Calculated properties

monoclinic AgSbS2 in C2/c, No. 15, Te_{Sb} / HSE06 / charge-state transition level (+/-) referenced to the VBM: 1.12 eV / charge-state transition level (+/-) under the CBM: 1.00 eV
monoclinic ordered ZnSiAs0.5P1.5 in C2, No. 5, Nb_{Si} / HSE06 / charge-state transition level (+/0) referenced to the VBM: 0.54 eV / charge-state transition level (+/0) under the CBM: 1.36 eV / charge-state transition level (0/-) referenced to the VBM: 1.42 eV / charge-state transition level (0/-) under the CBM: 0.48 eV